First-principles data

AgAl4Ni3(110) in No. 123, film thickness 4.1 Å by LDA → WF 4.79 eV
Hf6AgSb2, (10-10) film, about 13 Å thick (on the ordered crystal's own axes), with Ti for the outermost Hf by r²SCAN → WF 3.77 eV